Computed values

Within DFT-HSE06, Co8Ga in I4/mmm is found to have a total magnetic moment per atom of 1.55 μB per atom. Within HLE17, Y5Ru2O12 in No. 12 is found to have a total magnetic moment per atom of 0.26 μB per atom. Within HISS, the (100) surface of RhAg2F8 in No. 12 (film 14.5 angstroms in thickness) is found to have a total magnetic moment per atom of 0.27 μB per atom. Within BEEF-vdW, the (11-20) surface of CoO in No. 186 (film 8.6 angstroms in thickness) (remark: not the ground state) is found to have a total magnetic moment per atom of 1.01 μB per atom. Within DFT-r2SCAN, the (110) surface of IrCo2Ga in F-43m (6.2 Å film) is found to have a total magnetic moment per atom of 1.06 μB per atom. The (001) surface of CrP4 in No. 15 (film 7.9 angstroms in thickness) was studied in DFT-HSE06 (remark: doubtful), where its total magnetic moment per atom equals 0.19 μB per atom. Within DFT-r2SCAN, Sc3Ti3Zn7 in No. 160 is found to have a total magnetic moment per atom of 0.42 μB per atom. Within DFT-PBEsol, the (110) surface of PuIn in No. 123 (film 13.2 angstroms in thickness) is found to have a total magnetic moment per atom of 2.82 μB per atom. Within vdW-DF2, a slab model of the (110) surface of MnPd4Cu4 (ca. 11 Å thick, in the ordered crystal's own setting) is found to have a total magnetic moment per atom of 0.47 μB per atom. Within HISS, the (11-20) surface of BaCo2F6 in P-31m (10.6 Å film) is found to have a total magnetic moment per atom of 0.67 μB per atom. A (001) film of MnO2 (about 10 Å thick, with S for the outermost O) was studied in HSEsol, where its total magnetic moment per atom equals 1.00 μB per atom. The (100) surface of KNaGdTaO5 in P4/nmm (8.5 Å film) was studied in DFT-PBEsol, where its total magnetic moment per atom equals 0.78 μB per atom. Co3PdNi2 in No. 156 was studied in r²SCAN+rVV10, where its total magnetic moment per atom equals 1.23 μB per atom. Within DFT-PBEsol, the (101) surface of Rh2CoAl3 in No. 123 (film 11.1 angstroms in thickness) is found to have a total magnetic moment per atom of 0.00 μB per atom. Within GAM, the (110) surface of DyPd2In in No. 225 (film 4.7 angstroms in thickness) is found to have a total magnetic moment per atom of 1.11 μB per atom. Within BEEF-vdW, the (100) surface of Mn4RhCo3 in I4/mmm (4.0 Å film) is found to have a total magnetic moment per atom of 2.77 μB per atom. Within DFT-PBEsol, the (110) surface of CrNi5 in No. 123 (film 5.2 angstroms in thickness) (remark: doubtful) is found to have a total magnetic moment per atom of 0.57 μB per atom. The (100) surface of BaLaFeO4 in No. 107 (film 7.5 angstroms in thickness) was studied in HISS, where its total magnetic moment per atom equals 0.71 μB per atom. The (110) surface of Fr2Ni3S4 in Fmmm (5.1 Å film) was studied in r²SCAN+rVV10, where its total magnetic moment per atom equals 0.22 μB per atom. The (110) surface of Hf3Mn2Fe in P4/mmm (8.8 Å film) was studied in DFT-r2SCAN, where its total magnetic moment per atom equals 0.69 μB per atom. Within rVV10+SOC, UNI in No. 129 is found to have a total magnetic moment per atom of 0.57 μB per atom. Within OFR2, KOsOCl4 in No. 2 is found to have a total magnetic moment per atom of 0.14 μB per atom. The (11-20) surface of PbMn2Cl6 in No. 162 (film 12.9 angstroms in thickness) was studied in r²SCAN+rVV10, where its total magnetic moment per atom equals 1.11 μB per atom. Within DFT-PBEsol, Cu2Fe2Co2Sn3Ge in No. 25 is found to have a total magnetic moment per atom of 0.25 μB per atom. Within PBEsol+SOC, the (100) surface of CeCoGe3 in No. 107 (film 6.4 angstroms in thickness) is found to have a total magnetic moment per atom of 0.08 μB per atom. The (101) surface of Fe3GaAl2 in No. 123 (film 10.8 angstroms in thickness) was studied in DFT-PBEsol, where its total magnetic moment per atom equals 0.49 μB per atom. Within DFT-r2SCAN, the (311) surface of L12 TaCo3 in Pm-3m (5.4 Å film) is found to have a total magnetic moment per atom of 0.74 μB per atom. The (110) surface of WMnFeAl in F-43m (4.1 Å film) was studied in DFT-HSE06, where its total magnetic moment per atom equals 1.02 μB per atom. Ni2Rh2Pd in No. 71 was studied in DFT-PBEsol, where its total magnetic moment per atom equals 0.21 μB per atom. Within WC, Cu4MnNiGe2S8 in No. 38 is found to have a total magnetic moment per atom of 0.34 μB per atom. Gadox (Gd2O2S) was studied in PBEsol+SOC, where its total magnetic moment per atom equals 2.78 μB per atom. Within BEEF-vdW, IrRh2Co4 in No. 44 is found to have a total magnetic moment per atom of 1.00 μB per atom.